Simulation summary

At the PBEsol + Landauer transport level, the Σ11 (113)[1-10] symmetric tilt grain boundary in bcc Ta (remark: the same calculation in r2SCAN missed its lab check) shows a specific resistance of 0.697 fΩ m², a mean electron reflection probability of 55.5 % and a Landauer conductance per area of 0.7965 ×10¹⁵ S/m².

According to PBE0-D3(BJ)/SMD//B3LYP-D4, the aqueous cleavage of the In-O bond of In(OH)2(H2O)-OGa(OH)2(H2O) (a cluster model of an oxide of In, Ga, Zn or Sn, such as IGZO or ITO) by HF with H3O⁺ (3 more waters included explicitly, 1 mol dm⁻³ etchant with its components already associated, metal first takes up the new ligand) (remark: this method missed its lab check; includes the metal's uptake of water; the metal may hold too few waters; forms with a further bridge, which can be much lower, were left out) has a Gibbs energy of the reactant complex relative to the separated reactants (25 °C) of -103.9 kJ/mol, a Gibbs energy of the first transition state relative to the separated reactants (In-F forms, 25 °C) of -67.1 kJ/mol, a Gibbs energy of the intermediate relative to the separated reactants (with the bond whole and a new group other than water on the metal, 25 °C) of -113.5 kJ/mol, a Gibbs energy of the second transition state relative to the separated reactants (In-O breaks, 25 °C) of -66.9 kJ/mol and a Gibbs energy of the product complex relative to the separated reactants (25 °C) of -105.2 kJ/mol.

At the ωB97M(2)//PBE0-D3(BJ) level, the gas-phase reaction Cu(C5Me5)2 → Cu(C5Me5) + C5Me5 (remark: not checked against measurements; the functionals disagree widely) shows a bond dissociation enthalpy at 298 K of 237.6 kJ/mol.

At the one-shot HSE06 on r²SCAN+rVV10 orbitals and geometries level, a (100)-cut slab of alpha-PbO2-type TiO2 (Pbcn) with 8 cationic layers and vacuum on both sides (hkl relative to a 4.5 Å × 5.5 Å × 4.9 Å cell, unpassivated) (remark: not checked against measurements; these methods wrongly put other TiO2 phases below rutile) shows an energy relative to the bulk rutile (P42/mnm) phase of 259.7 meV per cation and an energy of the crystal that it was cut from relative to the bulk rutile (P42/mnm) phase of -8.7 meV per cation.

At the HSE06 on r²SCAN geometries level, an O atom (bonded to 3 In and 1 Ga at 1.88 to 2.61 Å) in amorphous In-Ga-Zn-O (In:Ga:Zn = 2:2:1) (quenched sample no. 1, free of defects) (remark: such values missed their lab check; a learned potential made the glass) shows a quadrupole coupling C_Q of ¹⁷O of -3.81 MHz.

At the PBEsol on HSE06 geometries level, a substitutional boron impurity at the silicon site in hafnon (HfO4Si) (charge +1, spin 1, about C2v symmetry, nucleus: Hf with 8 O at 2.11 to 2.28 Å, 3.99 Å from the atom with the most spin) (remark: a lower, rearranged state exists; another electronic state than HSE06's) shows a net spin on the atom (in its Voronoi cell) of -0.005 electrons.

At the DFT-HSE06 level, an N vacancy near the interface of Si3N4 on polar Al0.25Ga0.75N surfaces (4.0 Å deep in a-Si3N4 on N-face Al0.25Ga0.75N (000-1), interface 2, 3 Si neighbours) (remark: one site in one model; a metastable level; the defect moves or rebonds away from this site; this method missed its lab check) shows a transition level above valence band of Al0.25Ga0.75N (0/-1) of 2.87 eV, a transition level below conduction band of Al0.25Ga0.75N (0/-1) of 0.85 eV, a transition level above valence band of amorphous Si3N4 (0/-1) of 2.22 eV and a transition level below conduction band of amorphous Si3N4 (0/-1) of 2.23 eV.

At the r²SCAN+rVV10 level, the reaction HfCl4 → HfCl3* + Cl* at a full inhibitor layer of pyrrole (bound by pyrrole → C4H4N* + ½ H2; 4.7 per nm²) on bare tungsten(110) (simulation cell cross-section 1.48 nm²) shows a reacting Hf-Cl distance at the transition state of 3.11 Å and a reacting Cl-W distance at the transition state of 2.46 Å.

According to DFT-HSE06, a substitutional boron impurity at the gallium site in GaP (using elemental reference phases for the atomic chemical potentials) (remark: not checked against measurements) has a formation energy with Fermi level in mid gap of 1.33 eV, a most stable charge with Fermi level in mid gap of 0.00 e and a formation energy with Fermi level at valence band top (charge 0) of 1.33 eV.

According to DFT-HSE06, N_O in amorphous In-Ga-Zn-O (In:Ga:Zn = 3:1:2) (In–O bond distances of 2.03, 2.05 and 2.08 Å at this oxygen site before the defect is introduced) (remark: a learned potential made the glass; not checked against measurements, and a related check on crystals missed; one site in one model) has a reaction energy of filling the O vacancy (negative if favourable) (from ½N2, charge 0 when empty and -1 when filled, Fermi level at the conduction band minimum) of 1.15 eV and a reaction energy of filling the O vacancy (negative if favourable) (from ½N2, charge +2 when empty and -1 when filled, Fermi level at the conduction band minimum) of 0.13 eV.

According to r²SCAN-D4//ωB97X-D3(BJ), dissociative electron attachment to gas-phase V(SH) giving V⁻ + SH (remark: not checked against measurements) has a thermochemical threshold energy at 0 K of 2.91 eV.

At the LC-ωPBE level, an N dangling bond (backed by two Ga and one Al) near the interface of Al2O3 on Al0.25Ga0.75N(0001) (1.1 Å into the Al0.25Ga0.75N from interface 2, the N face, (000-1), of Al0.25Ga0.75N against Al2O3, total charge 0, reaction: N• + H2 → N-H + H) (remark: one path at one site in one model; not checked against measurements) shows an energy of the final state relative to the neutral dangling bond alone and H2 in the gas of 0.19 eV and a reaction energy from separated reactants to separated products of -0.37 eV.

At the DFT-r2SCAN level, a Zn atom (neighbours O at 1.85, 1.90 and 2.06 Å; nearest metal Ga at 2.97 Å; 6.06 Å from the defect) at an O vacancy (charge +1; the missing O was bonded to 2 In and 1 Ga; nearest metals In at 2.4 Å, In at 2.5 Å, Ga at 3.1 Å, Ga at 3.1 Å and In at 3.5 Å) in low-density amorphous InGaZnO4 (5.24 g/cm³) (remark: a learned potential made the glass; this form is never the stable one in HSE06) shows a net s spin on the atom (in its PAW sphere) of 0.018 electrons, a net p spin on the atom (in its PAW sphere) of 0.028 electrons and a net d spin on the atom (in its PAW sphere) of 0.016 electrons.

At the transition-state theory on ωB97M-V//r²SCAN+rVV10 level, the reaction aniline → NHPh* + H* (by N-H scission) on amorphous HfO2 with a surface F density of 6.7 nm⁻² (at a gas pressure of 10 Pa, in a 1.19 nm² simulation cell) (remark: r2SCAN+rVV10 missed its lab check on sticking probabilities; includes a rearrangement of the surface; one patch of a glass that a learned potential made; the product can fall back, so it assumes a further step that takes 1 s; the slab has a lower form; with estimated vibrations) shows a log10 of the net rate per site in s⁻¹, ignoring competing reactions (150 °C) of -13.6, a log10 of the net rate per site in s⁻¹, ignoring competing reactions (250 °C) of -11.2, a log10 of the net rate per site in s⁻¹, ignoring competing reactions (350 °C) of -11.1 and a log10 of the net rate per site in s⁻¹, ignoring competing reactions (450 °C) of -11.5.

According to transition-state theory on r²SCAN+rVV10, the reaction Si-O + HF → Si-F + H-O of one molecule with one Si-O bond in Zn2SiO4 with an amorphous structure (scission of one typical 1.65 Å bond, first shell of attacked Si: 4 O, of departing O: 1 Si + 2 Zn, O-centered angles involving this bond 117° and 134°) (remark: not checked against measurements; a learned potential made the glass; other bonds change too; the highest of 3 saddles; includes the molecule's move from another atom, where it may react more easily; no tunnelling or back reaction) has a log10 of the prefactor in s⁻¹ (including the zero-point term, 25 °C) of 11.7, a log10 of the prefactor in s⁻¹ (including the zero-point term, 400 °C) of 12.3 and a log10 of the prefactor in s⁻¹ (including the zero-point term, 900 °C) of 12.6.

According to PBEsol + non-self-consistent spin-orbit coupling on rescaled r²SCAN geometries, a self-supporting film (orientation (0001), thickness 0.72 nm) of NTa (P-6m2, #187) (5 atomic layers, Ta-terminated on both sides, ordered N adlayer of 6.7 atoms/nm² on the top surface, T = 300 K, transport along [11-20]) (remark: not checked against measurements) has a ballistic conductance per width of 7.20 G₀/nm, a ballistic conductance per cross-sectional area of 0.777 ×10¹⁵ S/m², a ratio to the bulk's ballistic conductance per area of 40.9 and a ratio to the bulk's conductivity (at the same constant relaxation time) of 38.8.

According to CCSD(T)//ωB97X-D3(BJ), the gas-phase dissociative ionization e⁻ + GaMe2(NH3) → GaMe(NH3)⁺ + CH3 + 2 e⁻ (remark: not checked against measurements) has a thermochemical threshold energy at 0 K of 8.37 eV.

At the r²SCAN+rVV10 level, an unsupported (111) thin film of fluorite-structured CeO2 (Fm-3m) with 2 cation layers (pristine surface) (remark: not checked against measurements) shows a mean cation Bader charge in cation layer 1 (counted from the surface, mean of both faces) of 2.37 e.

At the DD-PBE0 on HSE06 geometries level, a substitutional copper impurity at the silicon site in sinoite (N2OSi2) (charge -1, spin 1, about C1 symmetry, nucleus: Si with 1 O at 1.63 Å and 3 N at 1.69 to 1.74 Å, 3.14 Å from the atom with the most spin) shows a net spin on the atom (in its Voronoi cell) of 0.004 electrons.

At the HISS + transition-state theory with r²SCAN prefactors level, oxygen vacancy in amorphous mixed Ga–Zn oxide, metal ratio Ga:Zn = 1:1 (realization no. 2 of the 162-atom cell) (remark: a learned potential made the glass; not checked against measurements; corrected for the glass's own relaxation) shows a log10 of the defect's diffusivity in cm²/s (at 100 °C, Fermi level at the conduction band minimum, with trapping at charge 0) of -31.1, a log10 of the defect's diffusivity in cm²/s (at 200 °C, Fermi level at the conduction band minimum, with trapping at charge 0) of -24.9, a log10 of the defect's diffusivity in cm²/s (at 300 °C, Fermi level at the conduction band minimum, with trapping at charge 0) of -20.8 and a log10 of the defect's diffusivity in cm²/s (at 400 °C, Fermi level at the conduction band minimum, with trapping at charge 0) of -18.0.

At the RPBE//r²SCAN+rVV10 level, the etch step *MoF + *F → MoF2(g) (the Mo is an adatom, and takes F from the terrace) on Mo(110) with 3.6 F per nm² on its terrace (1.12 nm² cell) (remark: not checked against measurements) shows a reaction energy (to the adsorbed products, before desorption) of 0.30 eV and a reaction energy (to the adsorbed product in its lowest form found) of -0.14 eV.

According to r²SCAN-D4//ωB97X-D3(BJ), gaseous SbCl2(NHMe) (name: dichloro(methylamido)antimony) (remark: not checked against measurements; the ion is at best metastable) has an adiabatic ionization energy of 8.43 eV.

At the rev-vdW-DF2 level, Cu in place of one Pt atom 4.6 Å below the Pt(111) surface shows a height of Cu above the clean surface's top atoms of -4.61 Å, a displacement of Cu from the lattice site of 0.03 Å, a distance from Cu to the nearest Pt of 2.74 Å, a Bader charge of Cu of 0.43 e and a largest displacement of a host atom of 0.08 Å.

According to HISS, a Ge dangling bond (backed by two Ge and one O) with added OH near the interface of Al2O3 on Ge(001) (depth 0.8 Å in the Ge, upper (001) face against Al2O3, interface 1) (remark: one site in one model; the site was built around H, so may be tight; a lower structure may be missing; the passivant also bonds to other atoms; not checked against measurements) has a passivation reaction energy (negative if exothermic) exchanging atoms with O2 molecules and H2 molecules (Fermi level at mid-gap of Ge) of -3.86 eV and a passivation reaction energy (negative if exothermic) from H2O, releasing 1/2 H2 (Fermi level at mid-gap of Ge) of -1.10 eV.